1. 6-atom Mn cluster adsorbed on Si(111) whose top Si atoms each carry one CH3, unreacted with the surface: rev-vdW-DF2 (remark: the same calculation in r2SCAN+rVV10 missed its lab check; may include a change of the surface itself; rests on an intact structure that is metastable against reacting with the surface; the program warned about an electronic state; its magnetic state differs between methods; the flat form isn't level) heaped or upright form energy, taken relative to the flat-lying form -0.77 eV
2. MgZnO2 (Pmc2₁) with 6.25% Ta substitution for Zn (1.3×10²¹ cm⁻³), ordered alloy, periodic neutral dopants, undoped r2SCAN lattice, site symmetry m, no SOC: r2SCAN (remark: not checked against measurements; another form is close in energy, and other methods may prefer it; its carriers are neither clearly free nor bound; the conduction band edge is ill-defined) doping-induced shift of the lowest level of the split conduction band edge -0.620 eV, spectral weight of the lowest sublevel of the split CBM 57 %, energy shift on doping of the second-lowest component of the split conduction band minimum 0.755 eV, CB-edge spectral weight in the 2nd-lowest split level 37 %
3. the reaction AlI3* → AlI2* + I* on Al-terminated Al3Ta(110) precovered with 7.2 Br per nm², 1.4 nm² cell: r²SCAN+rVV10//rev-vdW-DF2 (remark: the same calculation in rev-vdW-DF2 missed its lab check on clean surfaces' barriers; the surface itself rearranges; the layer rearranges into a lower form than its reference; an adsorbed state may be short-lived; the layer has a lower arrangement that the search missed; counts from the reactant's rearranged layer; may include a further rebuilding of the surface) barrier height from the adsorbed reactant to the transition state 0.93 eV
4. non-crystalline In–Ga–Zn oxide with [In]:[Ga]:[Zn] = 4:1:1, O atom (bonded to 2 In and 1 Zn at 1.93 to 2.12 Å), quenched structure 7, no defects: LAK on r²SCAN geometries (remark: such values missed their lab check; a learned potential made the glass) electric quadrupole coupling constant C_Q of the O-17 nucleus 3.42 MHz
5. uncoated beta-Ga2O3(010), ordered monolayer of the phosphonic acid C4H11O3P (R-PO(OH)2 → RPO3H* + H*, R = butyl, H* on a surface anion), surface density 4.37 molecules per nm², 3 in each cell: optB88-vdW on rev-vdW-DF2 geometries (remark: this kind of calculation missed its lab check; such changes were mostly too negative; protons moved, so the layer isn't quite the equation's product) surface-dipole contribution to the work function change on coating (vacuum-level step, no band bending) -1.20 eV
6. α-aluminum oxide [R-3c], substitutional P on the O site, charge 0, C2 symmetry, atom: the defect's P, with 4 Al as neighbours: RPBE at r²SCAN's lattice Einstein frequency along the stiffest axis (all other atoms fixed) 594 1/cm
7. hydroxylated monoclinic HfO2(-111), with 2.3 terminal OH, 2.3 bridging OH and 2.3 H2O per nm², recoil ejection of H2O from the surface, H2O with 1 O-Hf bond to the surface given 1.59 eV of translational energy straight out along the normal, its O starting 0.25 Å under the highest atom, single run in a 1.31 nm² cell at 0 K: r²SCAN molecular dynamics (remark: may be off, as the trajectory didn't conserve energy well) local moment μ(H2O) (within atomic spheres, t = 13.3 fs) 0.00 μB, local moment μ(H2O) (within atomic spheres, t = 29.8 fs) 0.00 μB, local moment μ(H2O) (within atomic spheres, t = 49.3 fs) 0.00 μB, local moment μ(H2O) (within atomic spheres, t = 71.8 fs) 0.00 μB, local moment μ(H2O) (within atomic spheres, t = 100.3 fs) 0.00 μB
8. CH3CH2I* → CH2CH2I* + H* on Mo(110) already carrying 10.7 × 10¹⁴ O adatoms/cm², A = 1.12 nm²: r²SCAN+rVV10//rev-vdW-DF2 (remark: the same calculation in rev-vdW-DF2 missed its lab check on clean surfaces' barriers; the layer has a lower arrangement that the search missed; the barrier may be too high, as the path starts above the reactants' lowest state; the layer rearranges into a higher form than its reference, and a lower one may exist; any barrier to entering the layer is left out; further bonds break past the saddle) transition-state energy relative to the gas-phase reactant -0.13 eV
9. amorphous Si2N2O with 1.7 × 10¹⁴ NH2/cm², 3.4 × 10¹⁴ OH/cm² and 3.4 × 10¹⁴ NH/cm², etch step (*NH)(*O)Si(OH)2 + H2O(g) + H2O(g) → (*O)Si(OH)3 + *NH2 + H2O(g) (H2O breaking the Si-N back bond, with a second H2O as the proton's relay; once the site has reacted with 1 H2O), at the silicon atom originally bound to oxygen at 1.62, 1.63 and 1.66 Å and to nitrogen at 1.71 Å, with the 1.71 Å bond being cleaved, 1.18 nm² slab model: rev-vdW-DF2//r²SCAN+rVV10 (remark: not checked against measurements; its edge-sharing tetrahedra may be unusually reactive; one patch of a glass that a learned potential made; one site of one small amorphous model; the surface is metastable, as it has a lower form) overall reaction energy (isolated reactants to isolated products) 0.74 eV, reaction energy ΔEr (free reactants to adsorbed products, desorption excluded) 0.15 eV, energy required to desorb the volatile reaction product 0.58 eV
10. wurtzite GaN [P63mc], As on N's site next to interstitial Be, charge +2: r2SCAN (remark: such values missed their lab check) mean initial-state N 1s binding energy shift of 2 atoms at 2.1 Å from the defect centre, relative to the pristine crystal 1.40 eV, mean initial-state N 1s binding energy shift of 2 atoms at 2.8 Å from the defect centre, relative to the pristine crystal 0.77 eV, initial-state shift in N 1s core-electron binding energy (ΔCEBE) from its perfect-crystal value, for a single atom 2.9 Å from the defect center 1.40 eV, initial-state shift in N 1s core-electron binding energy (ΔCEBE) from its perfect-crystal value, for a single atom 4.2 Å from the defect center 0.56 eV
11. gas-phase silylation Ir(Me-amd)(CO)2 + Si2H6 → Ir(SiH3)(CO)2 + SiH3N(C(CH3)(NCH3))(CH3), Me-amd: N,N'-dimethylacetamidinate: ωB97M-V//ωB97X-D3(BJ) (remark: not checked against measurements) ΔHTS (298 K, singlet, step 1 of 2, vs. separated reactants) 37.9 kJ/mol
12. non-crystalline In–Ga–Zn oxide with [In]:[Ga]:[Zn] = 2:3:1, O atom (bonded to 3 Ga; 3.71 Å from the defect) at interstitial H (charge -1; as H on metal; nearest metals In at 1.9 Å, In at 2.0 Å, Ga at 3.0 Å, Ga at 3.2 Å and In at 3.4 Å): r2SCAN (remark: not checked against measurements; a learned potential made the glass; the structure isn't a minimum in HSE06; usually not the lowest form at this charge; without the cell's charged background, about 0.2 eV higher per unit of positive charge; with the core hole its sign may differ) O 1s binding energy shift in the initial-state approximation, relative to the O mean in the pristine film 0.74 eV, initial-state contribution to the O 1s binding energy shift, referenced to the same atom with no defect present 0.22 eV
13. hydroxylated m-ZrO2(-111) with 4.5 bridging OH per nm², reaction O-H* + (O)2Zr(NEtMe)2* → (O)3Zr(NEtMe)* + HNEtMe (later ligand exchange; following O-H* + Zr(NEtMe)4 → O-Zr(NEtMe)3* + HNEtMe and then O-H* + O-Zr(NEtMe)3* → (O)2Zr(NEtMe)2* + HNEtMe; the grafted Zr is bonded to four O of the surface), simulation cell of area 1.33 nm²: r²SCAN+rVV10 (remark: not checked against measurements; the initial surface has a lower form) energy of reaction to the separated products at the best site found 0.70 eV
14. low-density a-InGaZnO4 model with ρ = 5.53 g·cm⁻³, O vacancy holding one H (charge 0; as H on metal; the missing O was bonded to 2 In and 1 Ga; nearest metals In at 1.7 Å, In at 2.1 Å, Ga at 2.9 Å, Zn at 3.0 Å and Ga at 3.1 Å): r2SCAN (remark: not checked against measurements; a learned potential made the glass; it may ionize in a larger cell; this form is never the stable one in HSE06) root-mean-square width of the entire electron spin resonance spectrum arising from indium, gallium and hydrogen hyperfine interactions 456.8 mT, root-mean-square width of the entire electron spin resonance spectrum arising from indium, gallium and hydrogen hyperfine interactions (neglecting the nucleus that broadens it most) 12.3 mT, spin-density participation ratio normalised to a cell of about 170 atoms 0.038
15. 2H-aluminum nitride, substitutional Fe on the Al site, spin magnetic moments of 5 and 4 μB in charge states 0 and -1, respectively: HSE06 (remark: such barriers missed their lab check, and real ones can be far lower) classical barrier for electron capture at charge state 0 (configuration-coordinate diagram) 1.00 eV, nonradiative electron capture barrier in the Marcus approximation, charge state 0 before capture 0.88 eV
16. P21/c-phase Hf0.5Zr0.5O2 with 12.5% of the cation sites taken by Y and 6.25% of the anion sites taken by F, unstressed, disorder represented by a single Hf14Zr14Y4O60F4 quasirandom cell: r2SCAN (remark: not checked against measurements) relative energy with respect to the ferroelectric Pca2_1 phase -45.5 meV per formula unit
17. α-quartz silicon dioxide, complex of substitutional Zr on the Si site and the H interstitial, μ_tot(q = 0) = 1 μB, μ_tot(q = -1) = 0 μB, q = 0 in a metastable atomic configuration: r²SCAN + one-dimensional multiphonon theory with HSE06 coupling (remark: one charge is never the lowest (negative U); one vibration describes it poorly; depends on where the coupling is taken; such values missed their lab check badly, and real capture can be far faster) σn (direct multiphonon, 300 K, q = 0) 4.4e-14 cm²
18. adsorbed rhenium cluster of 3 atoms on clean MgO(100), best structure from the search, no reaction with the substrate: rev-vdW-DF2 (remark: the same calculation in r2SCAN+rVV10 missed its lab check) energy gain per atom on clustering of isolated adatoms (positive if clustering is favourable) 2.69 eV, single-atom removal energy, referenced to an isolated adatom on the surface 4.02 eV, ΔE per atom relative to bulk metal 4.44 eV, binding energy per atom relative to free atoms (positive = bound) 3.65 eV
19. H2SO4-induced splitting of Zr(OH)3-OZr(OH)3 (ZrO2 model cluster) at its Zr–O bond under aqueous conditions, 3 extra explicit H2O, [preassociated etchant] = 1 M, via initial coordination of the entering group to the metal: PBE0-D3(BJ)/SMD//B3LYP-D4 (remark: this method missed its lab check; in ωB97M-V/SMD it lies below a neighboring minimum, so is no barrier from that side; includes the metal's uptake of water; the metal may hold too few waters; forms with a further bridge, which can be much lower, were left out) Gibbs energy ΔG of transition state 3 (hydrogen transfer step) with respect to infinitely separated reactants at 25 °C -102.3 kJ/mol
20. atomic H adsorbed on Si-terminated tetragonal WSi2(112) precovered with 18.5 W per nm², 1.24 nm² cell: optB88-vdW//rev-vdW-DF2 (remark: the same calculation in rev-vdW-DF2 missed its lab check on clean surfaces; the layer is metastable) ΔEf (vs. H2(g)) -1.00 eV, change in adsorption energy relative to the clean surface (positive = weaker binding) -0.42 eV
21. niobium monocarbide [Fm-3m], substitutional vanadium on the Nb site: optB86b-vdW on r²SCAN geometries (remark: not checked against measurements) V impurity formation energy, referenced to bulk V and bulk Nb 0.61 eV
22. the reaction WOI3* → WI3* + O* on W(110): rev-vdW-DF2 (remark: further bonds break past the saddle) length of the breaking W-O bond in the transition state 2.47 Å, imaginary frequency of the transition state (magnitude, rigid slab) 25 1/cm, net atomic Bader charges summed over the adsorbate in the transition state -1.90 e, ZPE difference between transition state and initial state -0.02 eV
23. polar orthorhombic (Pca21) ZrO2 with Al on 3.12% of the cation sites and Cl on 1.56% of the anion sites, zero stress, single Zr31AlO63Cl SQS, homogeneous polarization switching via the tetragonal phase: PBEsol (remark: not checked against measurements) energy barrier to polarisation reversal, ΔEb 34.9 meV per formula unit, energy of the polarization-reversed state with respect to the starting state, for a fixed dopant arrangement 25.7 meV per formula unit, c-axis spontaneous polarization, half the polarization change on switching 46.2 μC cm⁻²
24. aluminum antimonide [F-43m], sheared along [11-2] on (111), cell otherwise free to relax: r2SCAN Al-Sb bond length (most elongated bond of this type) under a shear strain of 17.5% 2.698 Å, Al-Sb bond length (most elongated bond of this type) under a shear strain of 21% 2.706 Å, Al-Sb bond length (most elongated bond of this type) under a shear strain of 24.5% 2.715 Å, Al-Sb bond length (most elongated bond of this type) under a shear strain of 28% 2.724 Å, Al-Sb bond length (most elongated bond of this type) under a shear strain of 31.5% 2.731 Å, Al-Sb bond length (most elongated bond of this type) under a shear strain of 35% 2.739 Å
25. amorphous InZnO_x (In/Zn = 1/3), O atom (bonded to 1 In and 3 Zn at 1.97 to 2.18 Å), quenched structure 7, no defects: r²SCAN with semicore states (remark: such values missed their lab check; a learned potential made the glass) electric quadrupole coupling constant C_Q of the O-17 nucleus 3.55 MHz
26. rutile GeO2 [P42/mnm], Co on Ge's site, charge 0, spin 1/2, about D2h symmetry, nucleus: O with 2 Ge at 1.86 to 1.91 Å and 1 Co at 1.87 Å, 1.87 Å from the atom with the most spin, mean of 4 alike: DD-PBE0 on HSE06 geometries isotropic hyperfine parameter a for ¹⁷O -1.05 MHz, anisotropic ¹⁷O hyperfine coupling constant b (A∥ = a + 2b) 6.44 MHz, ¹⁷O CQ 8.83 MHz, spin-up minus spin-down electron count in the atom's Voronoi cell -0.009 electrons
27. bare Cu(111), Cl atom (bonded to Al, and to Cu of the surface; Cl-Al 2.20 Å, Cl-surface Cu 2.60 Å) of intact adsorbed Al2Cl6, coverage 1.14 per nm²: RPBE ΔSCF on r²SCAN+rVV10 geometries (remark: not checked against measurements; partly dissociated, with a bond stretched by over 18%; at best metastable, as a reacted form is lower) Cl 2p3/2 BE shift (after adding the work function of the surface without adsorbates, reference: Cl attached to Al in Al2Cl6 vapor) -2.89 eV
28. AlCl3 adsorbed on Al-terminated θ-CuAl2(001) precovered with 2.2 hfac per nm², 1.83 nm² cell, hfac: hexafluoroacetylacetonate: r²SCAN+rVV10//rev-vdW-DF2 (remark: the same calculation in rev-vdW-DF2 missed its lab check on clean surfaces; the layer rearranges into a lower form than its reference; the search may have missed a lower arrangement of the layer) energy of adsorption (negative = exothermic) -1.46 eV
29. the aqueous cleavage of the Si-O bond of Si(OH)3-OSiH3 (a cluster model of SiO2) by H3PO4, 6 further explicit waters, etchant at 1 mol/L, an alternative to the lowest path found, associative path: ωB97M-V/SMD//B3LYP-D4 (remark: this method missed its lab check) Gibbs free energy barrier at 25 °C (largest rise from the reactants or any preceding minimum) 77.6 kJ/mol
30. non-crystalline In–Ga–Zn oxide with [In]:[Ga]:[Zn] = 3:2:1, Ga atom (bonded to 4 O; 3.00 Å from the defect) at interstitial H (charge -1; as H on metal; nearest metals Zn at 1.8 Å, In at 1.9 Å, Ga at 2.6 Å, Ga at 3.0 Å and In at 3.0 Å): r2SCAN (remark: not checked against measurements; a learned potential made the glass; usually not the lowest form at this charge; without the cell's charged background, about 0.2 eV higher per unit of positive charge; with the core hole its sign may differ) Ga 1s binding energy shift in the initial-state approximation, relative to the Ga mean in the pristine film -0.38 eV, initial-state contribution to the Ga 1s binding energy shift, referenced to the same atom with no defect present 0.08 eV
31. Ir(111) (clean surface), O atom (bonded to C and Ti, and to Ir of the surface; one of 3 alike) of intact adsorbed Ti(OiPr)4, adsorbate coverage of 0.63 per nm²: r²SCAN ΔSCF on r²SCAN+rVV10 geometries (remark: not checked against measurements) core-level O 1s binding-energy shift (relative to O bonded to C and Ti in gaseous Ti(OiPr)4, after adding the adsorbate-free surface's work function) 0.62 eV, initial-state part of the O 1s shift (relative to O bonded to C and Ti in gaseous Ti(OiPr)4, after adding the adsorbate-free surface's work function) 3.00 eV, final-state (screening) part of the O 1s shift (relative to O bonded to C and Ti in gaseous Ti(OiPr)4, after adding the adsorbate-free surface's work function) -2.38 eV
32. SiH3CH3(ads) → CH3(ads) + SiH3(ads) on TaSi2(10-12) (Si termination, Br precoverage 7.9 nm⁻²), A = 1.53 nm²: harmonic transition-state theory on optB88-vdW//rev-vdW-DF2 (remark: the same calculation in rev-vdW-DF2 missed its lab check on clean surfaces' barriers; the layer has a lower arrangement that the search missed; the surface itself rearranges; the layer rearranges into a higher form than its reference, and a lower one may exist; may include a further rebuilding of the surface) log₁₀ of the reaction probability per gas-surface collision at 300 °C, without blocking by the layer -36.8